HSE06-D3(BJ)//r2SCAN+rVV10 with a CCSD(T) cluster correction run on fluorine-covered α-cristobalite SiO2(101) at 4.9 F atoms/nm², etch step (*O)SiF3 + HCl(g) → *OH + SiClF3(g) (HCl breaking the last Si-O back bond; once the site has reacted with 2 HF), 1.63 nm² surface cell (remark: r2SCAN+rVV10 missed its lab check on barriers) finished: activation energy from the adsorbed state = 1.57 eV, transition-state energy relative to the separated reactants = 1.34 eV, E(TS) − E(adsorbed products) = 1.18 eV, overall activation barrier including desorption (largest uphill energy difference from any state to a later one) = 1.57 eV